crystal & space group & system & method & mean tensile surface stress (τ$_{11}$ + τ$_{22}$)/2 [N/m] \\
\hline
BaMo$_{6}$S$_{8}$ (11-20) & #148 & S termination above MoS & r²SCAN & 0.3 \\
barium boride (1 1 0) & #221 & half a layer of BaB$_{2}$ termination above 2 B & r²SCAN & -0.8 \\
antiperovskite manganese nickel nitride (1 1 1) & - & half a layer of N termination above Mn$_{3}$Ni & r²SCAN & 1.0 \\
Hf$_{3}$Al$_{3}$C$_{5}$ (10-10) & #194 & Al$_{2}$C (out of Hf$_{2}$Al$_{2}$C$_{3}$) termination above AlC$_{2}$ (out of Hf$_{2}$Al$_{2}$C$_{4}$), 2 Hf (out of Hf$_{2}$Al$_{2}$C$_{3}$), Al$_{2}$C$_{3}$ (out of Hf$_{2}$Al$_{2}$C$_{3}$), Hf$_{2}$AlC$_{2}$ (out of Hf$_{2}$Al$_{2}$C$_{4}$), Hf$_{2}$C$_{2}$ (out of Hf$_{2}$Al$_{2}$C$_{3}$) and Hf$_{2}$Al$_{2}$C$_{3}$ & r²SCAN & 2.8 \\